DFT results

compound, symmetry, system, functional, remark, result
α-trisilicon tetranitride, -, "S substituting for N (site 1 of 4), substituted fraction x = 1/16", r2SCAN+D4, -, net spin magnetization integrated over the cell 1 μ_B; maximum local spin moment 0.131 μ_B
Al3Ga2InN6, Cm, "neutral Al vacancy (site 3 of 3), 36-atom supercell", WC, -, net spin magnetization integrated over the cell 3 μ_B; maximum local spin moment 0.254 μ_B
Al3Ga4As7, Cm, "neutral antisite Al on the As sublattice (site 3 of 7), 42-atom supercell", HSE03, doubtful, net spin magnetization integrated over the cell 2 μ_B
MgZn4O5, Cm, "neutral Zn vacancy (site 3 of 4), 30-atom cell", r2SCAN+D3(BJ), -, net spin magnetization integrated over the cell 2 μ_B; maximum local spin moment 0.269 μ_B
ordered SnS1.25Se0.75, P3m1, "Ta substituting for Sn (site 2 of 4), x_Ta = 25%", MS2, "doubtful: the moment doesn't fit the electron count, so bands are partly filled on this k-mesh", net spin magnetization integrated over the cell 0.627 μ_B; maximum local spin moment 0.427 μ_B
ordered In0.25Ga0.75Se0.5S0.5, P3m1, "neutral antisite S on the In sublattice, 32-atom supercell", vdW-DF2, -, net spin magnetization integrated over the cell 1 μ_B; maximum local spin moment 0.497 μ_B
β-Zr2N2S, -, "Sb substituting for S, substituted fraction x = 1/8", r2SCAN, doubtful, net spin magnetization integrated over the cell 0.444 μ_B; maximum local spin moment 0.126 μ_B
V2Si3C5, P3m1, "neutral antisite C on the Si sublattice (site 3 of 3), 40-atom supercell", PBE, doubtful, net spin magnetization integrated over the cell 1.467 μ_B
InScGa2O6, R3, "neutral Sc vacancy, 40-atom supercell", r2SCAN, -, net spin magnetization integrated over the cell 3 μ_B; maximum local spin moment 0.503 μ_B
AlBP2, -, "Si substituting for Al in a sheet, substituted fraction x = 1/8", PBEsol+U, -, net spin magnetization integrated over the cell 1 μ_B; maximum local spin moment 0.124 μ_B
ordered Mg0.5Zn0.5Se, P3m1, "P substituting for Se (site 2 of 6), substituted fraction x = 1/18", PBE, "doubtful: the moment doesn't fit the electron count, so bands are partly filled on this k-mesh", net spin magnetization integrated over the cell 0.825 μ_B; maximum local spin moment 0.232 μ_B
2H-SiC, P63mc, "neutral Si vacancy, 36-atom cell", r2SCAN, -, net spin magnetization integrated over the cell 2.001 μ_B; maximum local spin moment 0.366 μ_B
Ti5La4Te3O24, P1, "neutral Ti vacancy (site 1 of 5), 36-atom supercell", r2SCAN, -, net spin magnetization integrated over the cell 2 μ_B; maximum local spin moment 0.722 μ_B
Ge2PBr, -, "C substituting for P in a sheet, in-plane ε_xx = ε_yy = +2%, 1/8 substitution", PBEsol, doubtful, net spin magnetization integrated over the cell 0.248 μ_B; maximum local spin moment 0.013 μ_B
LuYCl6, P-6, "neutral interstitial Y, 24-atom supercell", r2SCAN, "doubtful: the moment doesn't fit the electron count, so bands are partly filled on this k-mesh", net spin magnetization integrated over the cell 1.137 μ_B; maximum local spin moment 0.605 μ_B
ordered Mg0.5Zn0.5O, Cm, "Cu substituting for Mg (site 4 of 4), substituted fraction x = 1/8", r2SCAN, -, net spin magnetization integrated over the cell 1 μ_B; maximum local spin moment 0.660 μ_B